DFT results

r2SCAN predicts that Yb(SeO3)F (P2_1/c) has an E_hull of 0.0 meV/atom, a cohesive energy Ec of 4.69 eV per atom, a density of 6.74 g cm⁻³ and a ΔEf with SOC of -2.385 eV per atom.

r2SCAN predicts that W2MoAl (Ama2) has an avg. Im ε_inter for λ from 800 to 2500 nm of 41.

r2SCAN gives FeNiRh (I4mm) a real part of the dielectric constant at a wavelength of 633 nm of -6.0 and an imaginary part of the dielectric function at 633 nm of 27.

HSE06 predicts that RbNaOs2O8 (C2/m) has a computed Eg^dir of 1.54 eV.

r2SCAN gives Hf4IrCu (Cmmm) an interband contribution to ε2 at 3 eV of 15 and an interband contribution to ε2 at 5 eV of 11.

r2SCAN gives MnPt6Sb (P4/mmm) (remark: metallic, and in good metals electrons carry most of the heat) a Pugh's ductility index (B/G) of 3.30, a compressional wave velocity of 4.16 km/s, a S-wave velocity VS of 1.93 km/s, a mean sound speed of 2.17 km/s, a TD of 258 K and a lower limit of lattice thermal conductivity of 0.71 W/mK.

r2SCAN predicts that LaCuSn (F-43m) has a solar absorptance of an opaque sample of 52 %, a visible light transmittance of a 10 nm film of 29 % and an avg. Im ε_inter for λ from 800 to 2500 nm of 21.

r2SCAN+U gives Sr2ScWO6 (P-1) a bulk modulus B of 164 GPa.

r2SCAN gives the 193Ir Mössbauer spectrum of Ca2NiIrSb2 (Ibam) a chemical isomer shift of Ir relative to iridium metal of -1.09 mm/s.

r2SCAN gives Rh2NbIn (P4/mmm) (remark: metallic, and in good metals electrons carry most of the heat) a Pugh's ductility index (B/G) of 2.42, a compressional wave velocity of 5.34 km/s, a S-wave velocity VS of 2.76 km/s, a mean sound speed of 3.09 km/s, a TD of 364 K and a lower limit of lattice thermal conductivity of 0.95 W/mK.

r2SCAN gives Al8SiO14 (Pmc2_1) a shear modulus μ of 73.6 GPa, a tensile modulus of 184 GPa, a Poisson's ratio ν of 0.25, a density of 2.99 g cm⁻³, a modulus of hydrostatic compression of 116 GPa and a Ranganathan–Ostoja-Starzewski anisotropy index of 0.66.

r2SCAN predicts that V3CrRu4 (Pmmm) has a μ0M of 0.48 T and an electron spin polarisation at εF of 66 %.

r2SCAN gives La12InSi6 (Im-3) a La 5d orbital occupancy per atom of 2.1, a centroid of the occupied La 5d PDOS (EF = 0) of -1.49 eV, a La 4f orbital occupancy per atom of 0.1, a centroid of the occupied La 4f PDOS (EF = 0) of -1.34 eV, an In 5s orbital occupancy per atom of 1.3 and a centroid of the occupied In 5s PDOS (EF = 0) of -5.06 eV.

r2SCAN+rVV10 predicts that TiF4 (Pnma) has a mean net atomic charge of Ti from Bader analysis of 2.54 e and a mean net atomic charge of F from Bader analysis of -0.64 e.

r2SCAN predicts that Co2ZrSi (Cmcm) has a formation energy of -0.6 eV per atom.

r2SCAN+U predicts that K2Np3O8(SeO3)2 (P-1) has a K 3p orbital occupancy per atom of 6.0, a mean energy of the filled potassium 3p states measured from the valence band edge of -11.43 eV, a Np 6d orbital occupancy per atom of 1.6, a mean energy of the filled neptunium 6d states measured from the valence band edge of -3.48 eV, a Np 5f orbital occupancy per atom of 3.6 and a mean energy of the filled neptunium 5f states measured from the valence band edge of -1.61 eV.

r2SCAN predicts that BaAu10Al2 (Fmmm) has an avg. Im ε_inter for λ from 800 to 2500 nm of 55.

r2SCAN + SOC gives Ba2Ce3O8 (C2/m) a SOC-induced valence-band spin splitting of 0.00 meV, an α (VB spin splitting) of 0.00 eV Å, a conduction band spin-splitting energy of 0.00 meV and a spin-splitting coefficient α for conduction electrons of 0.00 eV Å.

r2SCAN predicts that Y4TiSi2O9F6 (Cmcm) has a Pugh's ductility index (B/G) of 2.23, a compressional wave velocity of 7.16 km/s, a S-wave velocity VS of 3.79 km/s, a mean sound speed of 4.24 km/s, a TD of 542 K and a lower limit of lattice thermal conductivity of 1.5 W/mK.

r2SCAN gives arsenopyrite-type RuSbS a V/N of 18 Å³ per atom.

r2SCAN predicts that NaPbPdO4 (C2/c) has an energy separation to the next valence band of the same spin of 0.09 eV.

r2SCAN predicts that the 99Ru Mössbauer spectrum of Bi4Ru6O19 (P1) has an average isomer shift relative to Ru metal of -0.08 mm/s.

r2SCAN+rVV10 predicts that C6H8AgBrN2 (P2_1/c) has an effective mass of electrons of 4.90 m0.

r2SCAN+U predicts that CuPdO2 (Pmmm) has a mean net atomic charge of Cu from Bader analysis of 1.09 e, a mean net atomic charge of Pd from Bader analysis of 0.90 e and a mean net atomic charge of O from Bader analysis of -0.99 e.

r2SCAN predicts that TaMo3 (Immm) has an interband contribution to ε2 at 3 eV of 24 and an interband contribution to ε2 at 5 eV of 21.

r2SCAN predicts that HfNi2Zn3 (P6/mmm) has a mean net atomic charge of Hf from Bader analysis of 1.61 e, a mean net atomic charge of Ni from Bader analysis of -0.65 e and a mean net atomic charge of Zn from Bader analysis of -0.10 e.

r2SCAN+rVV10 gives Ba2Au2BiSb (P-6m2) a reflectance at 450 nm of 42 %, a reflectance at 550 nm of 50 %, a reflectance at 633 nm of 52 % and a reflectance at 650 nm of 52 %.

r2SCAN predicts that Ca2CuAu3Al4 (P-4m2) has a Fermi-level density of states of 0.40 per eV per atom.

r2SCAN gives BaAl2SiS6 (P1) a band gap pressure coefficient of -89.2 meV/GPa, a computed V(dE_g/dV) of 3.26 eV, a computed direct-gap volume deformation potential aV of 3.10 eV and a modulus of hydrostatic compression of 36.6 GPa.

r2SCAN+rVV10 predicts that Y3SbSe2 (Immm) has a real part of the dielectric constant at a wavelength of 633 nm of 1.7 and an imaginary part of the dielectric function at 633 nm of 2.4.

r2SCAN gives ScMg2Au3 (P-3m1) a formation energy of -0.7 eV per atom.

r2SCAN+U+rVV10 gives Fe2SbI8 (Cm) a formation energy of -0.3 eV per atom.